Simulation summary

Pt-Cu-In compound Pt₂CuIn (P4/mmm, No. 123) by phonons alone in PBEsol, at 300 K -> electron mean free path at room temperature 22.0 nm
potassium rhodium boride KRh₂B₂ (I4/mmm, No. 139) by phonons alone in PBEsol, at 300 K -> electron mean free path at room temperature 10.7 nm
hexagonal Pd₂Si by phonons alone in PBEsol, at 300 K -> electron mean free path at room temperature 9.9 nm
CsRb2 (P63/mmc) by phonons alone in PBEsol, at 300 K -> electron mean free path at room temperature 14.3 nm